Simulation summary

According to r2SCAN, Ge at the Σ5 (001) twist GB in fcc Cu (substitutional at the most open Cu site, one solute per 0.64 nm²) (remark: this method missed its lab check) has a dopant or impurity segregation energy, bulk Cu substitutional site as zero (negative if trapped) of -0.14 eV. According to r2SCAN, Se impurity at the coincidence interface of (111)-oriented Cu and (0001)-oriented Ru (1 solute per 0.72 nm², 13:12 surface unit cell match, twist angle 16.1°, Ru strain -2.7% and -2.7%) (remark: not checked against measurements; an idealized interface, with no sites tried inside the Ru) has a segregation energy at the most stable site, relative to a substitutional site in bulk Cu (negative = favorable segregation) of -0.43 eV. According to r2SCAN, Au at the coincidence-site-lattice (CSL) interface of Cu(111) and trigonal Ta2N(0001) with Ta termination (solute at an Cu site, 1.0 Å from the interface plane, 0.72 nm² of interface per solute atom, matching 13:9 surface unit cells, rotated 13.9°, Ta2N at -1.2% and -1.2% strain) (remark: not checked against measurements; an idealized interface, with no sites tried inside the Ta2N) has a dopant or impurity segregation energy, bulk Cu substitutional site as zero (negative if trapped) of -0.05 eV. At the RPBE level, Co at the coincidence-site interface formed by Cu(111) and wurtzite-type AlN(0001) with Al termination (solute coverage 1 atom per 0.72 nm², 13:9 coincidence cell, 13.9° rotation, AlN strained -2.2% and -2.2%) (remark: not checked against measurements; an idealized interface, with no sites tried inside the AlN) shows a segregation energy at the most stable site, relative to a substitutional site in bulk Cu (negative = favorable segregation) of -0.06 eV. At the r2SCAN level, Na at the Cu/β-Si3N4 coincidence phase boundary, (111) plane of Cu against (0001) plane of β-Si3N4 (solute at an Cu site, 0.7 Å from the interface plane, 0.50 nm² of interface per solute atom, matching 9:1 surface unit cells, rotated 0°, Si3N4 at -0.3% and -0.3% strain) (remark: not checked against measurements; an idealized interface, with no sites tried inside the Si3N4) shows a dopant or impurity segregation energy, bulk Cu substitutional site as zero (negative if trapped) of -0.36 eV. At the r2SCAN level, phosphorus at the coincidence-lattice interface of copper (111) with the titanium-terminated (111) face of TiN (substituting at the most open Cu lattice site, areal density one solute per 0.66 nm², 4:3 cell matching, rotation angle 30°, TiN in-plane strains of -2.4% and -2.4%) (remark: not checked against measurements; an idealized interface, with no sites tried inside the TiN) shows a dopant or impurity segregation energy, bulk Cu substitutional site as zero (negative if trapped) of -0.70 eV.